First-principles data

LAK ΔSCF on r2SCAN geometries run on amorphous InGaZnO4 (cooled at 3 K/ps), In atom (neighbours O at 2.08, 2.08, 2.15 and 2.20 Å; H at 1.82 Å; nearest metal In at 3.17 Å; 1.82 Å from the defect) at interstitial H (charge -1; as H on metal; nearest metals In at 1.8 Å, Ga at 2.7 Å, Zn at 2.9 Å, Ga at 2.9 Å and In at 2.9 Å) (remark: not checked against measurements; a learned potential made the glass; usually not the lowest form at this charge; includes a lasting rearrangement of the glass; without the cell's charged background, about 0.2 eV higher per unit of positive charge) finished: core-level In 3d binding-energy shift (relative to its element's mean in the defect-free film) = -0.25 eV